At the HISS level, the complex formed by a vacant In site and antisite Ga on the Zn sublattice in indium gallium zinc oxide (InGaZnO4) (space group P2/m) (with its cations ordered, on the In site with 6 O neighbours at a mean 2.19 Å, net spin 2 μB at charge 0 and 1 μB at charge -1) (remark: one charge is never the lowest (negative U); the same atoms are lower as another defect) shows a mass-weighted displacement ΔQ between the charge states (0/-1) of 3.63 amu^½ Å and a largest displacement of an atom between the charge states (0/-1) of 0.22 Å.

At the ωB97M-V//ωB97X-D3(BJ) level, the gas-phase conversion of SiH2I2 to SiHI2SCH3 via protonolysis by CH3SH with release of H2 shows a Eckart tunneling factor at the highest transition state (100 °C) of 5, a Eckart tunneling factor at the highest transition state (200 °C) of 2.4, a Eckart tunneling factor at the highest transition state (300 °C) of 1.8 and a Eckart tunneling factor at the highest transition state (400 °C) of 1.5.